crystal & system & theory & remark & result \\
\hline
near-interfacial oxygen vacancy in the Al2O3/Al0.25Ga0.75N(0001) system & 4.8 Å into the amorphous Al2O3 from interface 1, the Ga face, (0001), of Al0.25Ga0.75N against Al2O3, at a site bonded to 3 Al & HSE & one site in one model; a nearby site is lower; a lower state of another sort isn't counted; not converged with the cell's size; a lower structure may be missing; this method missed its lab check & thermodynamic charge transition level ε(+2/+1) referenced to the Al0.25Ga0.75N valence band maximum 2.38 eV; conduction band minimum of Al0.25Ga0.75N minus the (+2/+1) charge transition level 1.34 eV; (+2/+1) charge transition level above the VBM of amorphous Al2O3 2.98 eV; EC − Et (+2/+1, a-Al2O3) 2.45 eV \\
N vacancy near the interface of a Si3N4 layer on the polar faces of Al0.25Ga0.75N & 3.3 Å into the Al0.25Ga0.75N from interface 2, the N face, (000-1), of Al0.25Ga0.75N against Si3N4, at a site bonded to 1 Al + 3 Ga & HISS & one site in one model; a metastable level in HSE06; the same calculation in HSE06 missed its lab check & thermodynamic charge transition level ε(+2/+1) referenced to the Al0.25Ga0.75N valence band maximum 1.25 eV; thermodynamic charge transition level ε(+1/0) referenced to the Al0.25Ga0.75N valence band maximum 3.78 eV; thermodynamic charge transition level ε(0/-1) referenced to the Al0.25Ga0.75N valence band maximum 2.82 eV \\